RuIr3 (space group Pm-3m)
functional: PET-OMAD-S (machine-learned potential)
volume per atom: 13.9 Å^3/atom